Computed values

Q: What does HSE give for Ag7Au2 (space group C2/m)?
A: The D(E) averaged from about 0.4 eV below to about 0.4 eV above EF is 0.217 states/eV per atom.

Task: estimate the HSEsol result for Sn₂Ti (space group Fddd, No. 70).
Answer: D(E) averaged from about 0.4 eV below to about 0.4 eV above EF 0.477 states/eV per atom

Task: estimate the r2SCAN+D3(BJ)-ATM result for Sn₂Pt₃ (space group Cmcm, No. 63).
Answer: D(E) averaged from about 0.4 eV below to about 0.4 eV above EF 0.365 states/eV per atom

Task: estimate the r²SCAN result for ZrTaW14 (space group Cmmm).
Answer: D(E) averaged from about 0.4 eV below to about 0.4 eV above EF 0.382 states/eV per atom